Calculated properties

YCrB₄ (yttrium chromium boride) [Pbam], (0 1 0) facet, terminated by 2 B over Y
functional: r²SCAN
work function: 4.20 eV